AgHg₂GaS₂Se₂ [Cm]; PBEsol; polycrystalline shear modulus in the Voigt-Reuss-Hill approximation 15.36 GPa; polycrystalline Young's modulus (Hill) 41.68 GPa; Poisson's ratio (Hill) 0.357; longitudinal wave velocity of the polycrystalline aggregate 3.201 km/s; transverse elastic wave velocity in the polycrystal 1.509 km/s; ΘD (elastic) 173.7 K
Li4Sr2AsPH2 [Amm2]; PET-OMAD-S (machine-learned potential); polycrystalline shear modulus in the Voigt-Reuss-Hill approximation 30.92 GPa; polycrystalline Young's modulus (Hill) 73.50 GPa; highest phonon frequency at q = 0 for the cell used in the calculation 1001 1/cm; mixing energy relative to Li₂SrAsH and Li₂SrPH in the Cmcm structure 1.394 meV per atom; Poisson's ratio (Hill) 0.188; longitudinal wave velocity of the polycrystalline aggregate 5.059 km/s
Cd2Pb2PAs3 [C2]; PBEsol; polycrystalline shear modulus in the Voigt-Reuss-Hill approximation 20.03 GPa; polycrystalline Young's modulus (Hill) 53.11 GPa; highest phonon frequency at q = 0 for the cell used in the calculation 279.4 1/cm; Poisson's ratio (Hill) 0.326; longitudinal wave velocity of the polycrystalline aggregate 3.463 km/s; transverse elastic wave velocity in the polycrystal 1.760 km/s
intermetallic Co₂PdNi [P-6m2]; SevenNet-0 (machine-learned potential); polycrystalline shear modulus in the Voigt-Reuss-Hill approximation 63.11 GPa; polycrystalline Young's modulus (Hill) 173.9 GPa; C11 349.1 GPa; C12 229.6 GPa; C13 137.9 GPa; C33 419.0 GPa
Sc3ZnO [Pm-3m]; SevenNet-l3i5 (machine-learned potential); polycrystalline shear modulus in the Voigt-Reuss-Hill approximation 36.94 GPa; polycrystalline Young's modulus (Hill) 96.98 GPa; C11 137.4 GPa; C12 60.70 GPa; C44 36.04 GPa; Poisson's ratio (Hill) 0.313
YRh2Ga2 [P4/nmm]; PET-OMAD-S (machine-learned potential); polycrystalline shear modulus in the Voigt-Reuss-Hill approximation 25.86 GPa; polycrystalline Young's modulus (Hill) 72.84 GPa; C11 172.7 GPa; C12 95.91 GPa; C13 119.8 GPa; C33 185.0 GPa
intermetallic Ca₃La₄ [I4/mmm]; MACE-MPA-0 (machine-learned potential); polycrystalline shear modulus in the Voigt-Reuss-Hill approximation 15.65 GPa; polycrystalline Young's modulus (Hill) 38.41 GPa; C11 52.97 GPa; C12 2.96 GPa; C13 17.43 GPa; C33 30.87 GPa
NaBC [P-6m2]; HSEsol; polycrystalline shear modulus in the Voigt-Reuss-Hill approximation 117.7 GPa; polycrystalline Young's modulus (Hill) 278.8 GPa; C11 528.0 GPa; C12 80.42 GPa; C13 1.59 GPa; C33 232.7 GPa
Ti4Ta4W3 [C2/m]; EAM (force field); polycrystalline shear modulus in the Voigt-Reuss-Hill approximation 71.10 GPa; polycrystalline Young's modulus (Hill) 187.0 GPa; Poisson's ratio (Hill) 0.315; longitudinal wave velocity of the polycrystalline aggregate 4.538 km/s; transverse elastic wave velocity in the polycrystal 2.359 km/s; ΘD (elastic) 303.7 K
Hf₂Ta₄SiGe₃ [Amm2]; PET-MAD-S 1.6 (machine-learned potential); polycrystalline shear modulus in the Voigt-Reuss-Hill approximation 89.87 GPa; polycrystalline Young's modulus (Hill) 227.0 GPa; highest phonon frequency at q = 0 for the cell used in the calculation 371.9 1/cm; mixing energy relative to HfTa₂Si₂ and HfTa₂Ge₂ in the P4/mbm structure -2.061 meV per atom; Poisson's ratio (Hill) 0.263; longitudinal wave velocity of the polycrystalline aggregate 4.627 km/s
Rb3K2CuP2 [R-3m]; r2SCAN; polycrystalline shear modulus in the Voigt-Reuss-Hill approximation 9.76 GPa; polycrystalline Young's modulus (Hill) 25.31 GPa; C11 39.21 GPa; C12 14.96 GPa; C13 5.77 GPa; C33 56.09 GPa
Ba₄Cu₈Te₅Se₃ [Pm]; MACE-MPA-0 (machine-learned potential); polycrystalline shear modulus in the Voigt-Reuss-Hill approximation 20.01 GPa; polycrystalline Young's modulus (Hill) 52.86 GPa; highest phonon frequency at q = 0 for the cell used in the calculation 170.4 1/cm; mixing energy relative to BaCu₂Te₂ and BaCu₂Se₂ in the Pnma structure 1.811 meV per atom; Poisson's ratio (Hill) 0.321; longitudinal wave velocity of the polycrystalline aggregate 3.442 km/s
MgLaCu2Ga2 [P-3m1]; MACE-MPA-0 (machine-learned potential); polycrystalline shear modulus in the Voigt-Reuss-Hill approximation 34.08 GPa; polycrystalline Young's modulus (Hill) 86.68 GPa; C11 127.5 GPa; C12 45.99 GPa; C13 34.20 GPa; C33 94.67 GPa
Cs2PbSn2Te4 [C2/m]; PET-MAD-S 1.6 (machine-learned potential); polycrystalline shear modulus in the Voigt-Reuss-Hill approximation 9.62 GPa; polycrystalline Young's modulus (Hill) 24.41 GPa; Poisson's ratio (Hill) 0.268; longitudinal wave velocity of the polycrystalline aggregate 2.340 km/s; transverse elastic wave velocity in the polycrystal 1.317 km/s; ΘD (elastic) 126.9 K
intermetallic Ag₂Cu₃ [P4/nmm]; EAM (force field) (remark: doubtful: it relaxed to a cell whose proportions differ from the given one's by over 8%); polycrystalline shear modulus in the Voigt-Reuss-Hill approximation 32.63 GPa; polycrystalline Young's modulus (Hill) 90.01 GPa; C11 196.3 GPa; C12 85.36 GPa; C13 120.1 GPa; C33 119.6 GPa
cesium chromium vanadium chloride CsCrVCl₆ [P312]; PET-OMat-S (machine-learned potential); polycrystalline shear modulus in the Voigt-Reuss-Hill approximation 8.14 GPa; polycrystalline Young's modulus (Hill) 21.32 GPa; C11 40.06 GPa; C12 15.13 GPa; C13 10.61 GPa; C33 23.45 GPa